Computed values

Cl4 Li1 Tl1 (C2/m, #12), neutral native Li interstitial, calculated in a cell of 36 atoms
functional: HSE06+D3(BJ)
calculated widest gap near the Fermi level: 2.345 eV
calculated gap between filled and empty levels: 0.000 eV

TaW2Al (Immm)
functional: r2SCAN
density of states within about 0.4 eV of the Fermi level: 0.895 states/eV per atom
Poisson's ratio (Hill average): 0.409
longitudinal speed of sound in a polycrystal: 4.348 km/s
transverse speed of sound in a polycrystal: 1.706 km/s
elastic Debye temperature: 228.2 K

ordered GaP0.25Sb0.75 (R3m, #160), Mg incorporated on the Ga sublattice (site 1 of 4), site fraction 1/16
functional: r2SCAN+D3(BJ)-ATM
substitution energy: 0.44 eV

(1 0 0) Au2 Ba1 Ca2 surface (I4/mmm, #139), 4.8 Å thick
functional: PBEsol
remark: doubtful
density of states within about 0.2 eV of the Fermi level: 0.806 states/eV per atom

BeAg2GeSe4 (I-4), P substituting for Se, 1 in 16
functional: PBEsol
substitution energy: 1.15 eV

Ag6 Au5 Ga1 (C2/m, #12), neutral Au vacancy defect (next to 6 Ag and 6 Au), calculated in a cell of 36 atoms
functional: r2SCAN
density of states within about 0.4 eV of the Fermi level: 0.282 states/eV per atom

Au2 In6 Pd1 (Immm, #71)
functional: PET-MAD-S 1.6 (machine-learned potential)
volume: 23.1 Å³/atom

Au5Al (P-62m), (10-10) surface, 8.6 Å film
functional: r2SCAN
remark: doubtful: it includes the strain energy of another functional's geometry
surface energy: 0.96 J/m2

HfAuAg (P4/mmm)
functional: HSE06
calculated band gap: 0.00 eV

Ag1 Hf2 N1 Zr1 (P4/mmm, #123), neutral interstitial B, calculated in a cell of 30 atoms
functional: r2SCAN
density of states within about 0.4 eV of the Fermi level: 0.441 states/eV per atom

(0 0 1) Bi1 Sc3 Te2 surface (Immm, #71), 6.2 Å thick
functional: vdW-DF3-opt2
surface energy: 0.89 J/m2

In3 Pd1 Sc4 (P4/mmm, #123)
functional: LAK
density of states within about 0.4 eV of the Fermi level: 0.712 states/eV per atom